When Ga-site Os in ZB GaAs (charge +1, atom: As with 1 Os at 2.37 Å and 3 Ga at 2.50 Å, 2.4 Å from the defect) is calculated with r²SCAN ΔSCF (remark: such values missed their lab check; one k-point can split like atoms by about 0.3 eV), the As 3d core-level shift (CLS) referenced to the ideal bulk crystal is 0.37 eV, the As 3d initial-state CLS vs. defect-free bulk is 0.49 eV and the screening contribution to the As 3d binding-energy shift with respect to the pristine crystal is -0.12 eV.
When Si-site Ba in zircon (ZrSiO₄) is calculated with r²SCAN with HSE06 band edges (remark: the host's gap may be too narrow; the carriers probably lie mostly on the host's atoms), the (+3/+1) charge transition level above the VBM is 0.93 eV, the (+3/+1) charge transition level below the CBM is 5.52 eV, the (+1/0) charge transition level above the VBM is 1.44 eV and the (+1/0) charge transition level below the CBM is 5.01 eV.
We ran RPBE//r²SCAN+rVV10 on the reaction Hf* + 4 F* + Zn(C2H5)2(g) → Hf vacancy + HfF3(C2H5)(g) + ZnF(C2H5)(g) at a top Hf atom (originally bonded to 6 F; already out on the surface, 6.3 Å from its lattice site) on fluorinated m-HfO₂(-111) with 18.3 F/nm² (restructured surface, 1.31 nm² supercell) (remark: r2SCAN+rVV10 missed its lab check on which materials etch; the surface has many rebuilt forms, and lower ones may exist; the surface is metastable, as it has a lower form) and found that its overall reaction energy per atom removed is 1.93 eV.
When HI adsorbed on Ru(0001) precovered with 1,5-cyclooctadiene at 1.3 molecules per nm² (1.59 nm² cell, cod: 1,5-cyclooctadiene) is calculated with RPBE//rev-vdW-DF2 (remark: the same calculation in rev-vdW-DF2 missed its lab check on clean surfaces), the Ead (negative = bound) is 0.00 eV.
When the reaction Si2H5* → SiH2* + SiH3* (decomposition of an adsorbed fragment; the group's SiH3 moves to a surface Ge atom that is three or more bonds from its site, and its Si atom bonds to a surface Ge atom that is two bonds from its site) at the two atoms of one dimer (Ge-Si2H5 and Ge-H) on Ge(001)-(2×1), bare except at the reaction site (cell cross-section 2.56 nm² parallel to the surface) is calculated with HSE06-D3(BJ)//r²SCAN+rVV10 (remark: r2SCAN+rVV10 missed its lab check on barriers; a higher saddle may lie on the way; a lower path may exist; a state with two lone dangling bonds may have a lower, spin-polarized form; other bonds change too; the reference surface relaxed to a lower form), the activation barrier is 2.36 eV and the reverse barrier is 2.03 eV.
We ran CCSD(T)//ωB97X-D3(BJ) on the gas-phase dissociative electron attachment e⁻ + CoH(chd) → Co(chd)⁻ + H (chd: 1,3-cyclohexadiene) (remark: not checked against measurements; spin-contaminated; a ground state's spin is unsure) and found that its thermochemical threshold at 0 K is 2.57 eV.
When Mo on Zr's site in monoclinic ZrO2 (P21/c) (with the pure elements as reservoirs) is calculated with HSE06 hybrid DFT (remark: a hybrid suits this metal reservoir poorly; not checked against measurements), the defect charge state q (EF at midgap) is 1 e, the formation energy at the VBM for charge state +2 is 0.84 eV, the formation energy at the VBM for charge state +1 is 2.96 eV and the formation energy at the VBM for charge state 0 is 5.64 eV.
When F-43m AlSb with [O_Sb] = 1.1×10²¹ cm⁻³ (6.25% of Sb sites) (periodic neutral doping, host r2SCAN-rVV10 lattice, site symmetry 3m, without spin-orbit coupling) is calculated with r2SCAN meta-GGA (remark: not checked against measurements), the energy shift of the top of the valence band on doping, with the cores of the host atoms lined up is -0.059 eV, the valence-band-edge spectral weight after doping is 70 %, the O character of the VBM is 0.9 %, the VBM spin splitting (minority − majority) is -0.005 eV, the conduction-band shift ΔEc relative to the undoped crystal, aligned at the host cores is 0.028 eV and the retained spectral weight at the conduction band minimum (CBM) is 71 %.
When an O atom (bonded to 1 Ga and 3 Zn at 1.84 to 2.18 Å) in amorphous Ga-Zn-O with Ga:Zn = 2:1 (pristine, quenched model 6) is calculated with r2SCAN meta-GGA (remark: such values missed their lab check; a learned potential made the glass), the ¹⁷O QCC (C_Q) is -2.43 MHz and the asymmetry parameter η of the electric field gradient tensor is 0.61.
When gaseous ZnEtF (name: ethylfluorozinc) is calculated with binary-encounter-Bethe (BEB) theory on G0W0 levels//ωB97X-D3(BJ) (remark: not checked against measurements), the total electron-impact ionization cross section Q_ion(12 eV) is 0.153 Å², the total electron-impact ionization cross section Q_ion(15 eV) is 0.856 Å², the total electron-impact ionization cross section Q_ion(20 eV) is 2.80 Å², the total electron-impact ionization cross section Q_ion(30 eV) is 5.89 Å², the total electron-impact ionization cross section Q_ion(50 eV) is 8.76 Å² and the total electron-impact ionization cross section Q_ion(70 eV) is 9.68 Å².
When the Pt interstitial in wurtzite ZnO (P6₃mc, #186) (chemical potentials referenced to the elemental phases) is calculated with HSE06 hybrid DFT (remark: a lower state may be missing; a hybrid suits this metal reservoir poorly; not checked against measurements), the defect formation energy E^f for a mid-gap Fermi level is 4.31 eV, the defect charge state q (EF at midgap) is 1 e, the formation energy at the VBM for charge state +4 is 1.03 eV, the formation energy at the VBM for charge state +2 is 2.23 eV, the formation energy at the VBM for charge state +1 is 3.04 eV and the formation energy at the VBM for charge state 0 is 4.56 eV.
We ran ωB97M-V/C-PCM//B3LYP-D4 on Ge–Ge bond breaking in GeH(GeH₃)(OH)–GeH₃ by neutral HF accompanied by H₃O⁺ in aqueous medium, a molecular model of germanium (with 3 extra water molecules treated explicitly, 1 mol L⁻¹ preassembled etchant, via an associative pathway) (remark: this method missed its lab check; the change with temperature is unreliable; ωB97M-V's barriers for Ge and SiGe are far above those from measured etch rates) and found that its log10(k_Eyring/s⁻¹) per bond at 80 °C with 1 mol/L pre-associated etchant is -13.7.
We ran RPBE on diffusion of the Si self-interstitial along the coincidence interface of Si-terminated NiSi2(111) with N-terminated TiN(111) (matched at 7:12 surface cells, rotated by 10.9°, TiN strained by -2.8% and -2.8%) (remark: the same calculation in r2SCAN missed its lab check; an idealized interface; the defect's lowest form includes an antisite, and might come apart) and found that its migration barrier along the easiest direction, referenced to bulk is 0.35 eV and its migration barrier in the easiest direction minus the bulk's, plus the segregation energy is -2.98 eV.
We ran r2SCAN meta-GGA on an O atom (bonded to 2 In and 1 Ga; 2.49 Å from the defect) at interstitial H (charge -1; as H on metal; nearest metals Zn at 1.6 Å, Ga at 1.8 Å, In at 3.1 Å, In at 3.3 Å and In at 3.3 Å) in a-InGaZnO (In:Ga:Zn = 3:1:1) (remark: such values missed their lab check; a learned potential made the glass; usually not the lowest form at this charge) and found that its ¹⁷O QCC (C_Q) is 6.17 MHz and its asymmetry parameter η of the electric field gradient tensor is 0.52.
We ran optB88-vdW//rev-vdW-DF2 on AlCl on Al-terminated D0₂₃-ZrAl₃(110) (remark: the same calculation in rev-vdW-DF2 missed its lab check; some starts fell apart, so it may be short-lived) and found that its Ead (negative = bound) is -1.77 eV and its formation energy (reference species: Al(s), HCl(g), H₂(g)) is -1.57 eV.
When an O atom (bonded to 1 Si at 1.56 Å and 1 Hf at 2.00 Å with an angle of 126°; 4.0 Å from the defect's centre; 0.1 Å into the amorphous HfO2 from the SiO2/HfO2 interface nearest the channel's upper face) at an O vacancy (charge 0; 3.5 Å into the amorphous HfO2 from the SiO2/HfO2 interface nearest the channel's upper face) in a stack of HfO₂-on-SiO₂ dielectric stack on the (001) surface of silicon is calculated with r²SCAN ΔSCF on HSE06 geometries (remark: atoms' shifts narrowly missed their lab check; one small model of the interface; includes this model's interface dipole), the O 1s core-level shift relative to the mean binding energy inside the defect-free amorphous SiO₂ on the channel's upper face is -1.65 eV.
We ran ωB97X-D3(BJ) on the saddle point on the gas-phase silylation path Hf(N(CH₃)₂)4 + Si₂H₆ → Hf(N(CH₃)₂)3(SiH₃) + SiH₃N(CH₃)₂ (singlet pathway) and found that its magnitude of the imaginary wavenumber is 212 cm-1, its Hf–Si distance for the extra bond between the two reactants is 2.85 Å, its MBO(Hf–Si) for the additional bond between reactants 1 and 2 is 0.28, its Hf–H distance for the extra bond between the two reactants is 2.42 Å, its MBO(Hf–H) for the additional bond between reactants 1 and 2 is 0.16 and its net Hirshfeld charge on the first reactant moiety is 0.14 e.
When a single GaSe sheet on a polar monolayer In₂Te₃ substrate of the α-In₂Se₃ structure type (2×2 overlayer on a (√3×√3)R30° polar substrate strained to fit, tetrahedral side up, substrate P↑ (toward GaSe)) is calculated with r²SCAN+rVV10 (remark: not checked against measurements), the interlayer E_bind is 11.57 meV/Å², the vertical separation between the closest atomic planes of neighboring layers is 3.690 Å, the out-of-plane electrostatic potential difference Δφ, vacuum above minus below is 1.010 V and the 2D electron density gained by GaSe from the polar layer is -0.14 ×10¹² cm⁻².
We ran r²SCAN+rVV10 on the ligand transfer F* + Sn(acac)2 → acac* + SnF(acac), which hands acac to the added Hf atom (originally bonded to 6 F) on HfF₄(100) with an extra HfF₄ formula unit (simulation cell with a 1.52 nm² cross-section parallel to the surface) and found that its ZPE(TS) − ZPE(adsorbed state) is -0.01 eV, its ΔZPE‡ (separated reactants → TS) is 0.01 eV, its ZPE correction to E_ads before reaction is 0.01 eV and its change in zero-point energy from the separated reactants to the separated products is 0.01 eV.
When interstitial boron within the layer of free-standing single-layer 1T-HfS₂ is calculated with rev-vdW-DF2 (remark: a carrier spreads over the cell; such values missed their lab check), the (+1/0) charge transition level above the VBM is 0.98 eV, the (+1/0) charge transition level below the CBM is 0.24 eV, the (+1/0) charge transition level relative to the vacuum level is -5.54 eV, the (0/−1) charge transition level above the VBM is 1.44 eV, the (0/−1) charge transition level below the CBM is -0.22 eV and the (0/-1) charge transition level relative to the vacuum level is -5.08 eV.
We ran RPBE//rev-vdW-DF2 on Ni(N,N,N',N'-tetramethylethylenediamine)Cl₂* + AlH(CH₃)₂* → Ni(N,N,N',N'-tetramethylethylenediamine)Cl* + AlH(CH₃)₂Cl* on Al-terminated Ni₂Al₃(10-11) (tmeda: tetramethylethylenediamine) (remark: this method puts whole depositions too far uphill) and found that its reaction energy for separately adsorbed reactants and products is -0.59 eV.
We ran r²SCAN+rVV10 on one N2 molecule in Ga₂O₃ with an amorphous structure (static structure, most stable location in one simulation box, center-to-nearest-atom distance in undisturbed glass: 2.19 Å, shortest contact: N···O 2.51 Å) (remark: a learned potential made the glass; bonds of the glass change) and found that its molecular Bader charge is -0.07 e, its intramolecular bond length is 1.112 Å, its max. glass-atom displacement is 0.48 Å, its distortion energy of the glass matrix is 0.39 eV and its residual deformation energy of the host after guest removal is 0.04 eV.
When Hf on La's site next to Si on La's site in hexagonal La2O3 (P-3m1) (charge +2, at a 4-fold site of O, C1 but nearly Cs symmetry, local vibrational mode: the highest of 4 found about its light atoms, mainly a stretch of O-Si) is calculated with RPBE at r²SCAN's lattice (remark: its lab check passed, but had no case like this), the mode frequency (harmonic) is 854 cm-1.
We ran rev-vdW-DF2//r²SCAN+rVV10 on TaCl₅ on an unpassivated Si₀.₅Ge₀.₅(100) film surface, buckled dimers, primitive (2×2) reconstruction (molecular adsorption, coverage 0.82 nm⁻²) (remark: the same calculation in r2SCAN+rVV10 missed its lab check; partly dissociated, with a bond stretched by over 18%; one random arrangement of the alloy) and found that its energy of adsorption, negative when adsorption is favorable is -1.70 eV.